{"compound": "RuTa3", "space_group": "Pm-3n", "method": "HSEsol+SOC", "calculated band gap [eV]": 0.00}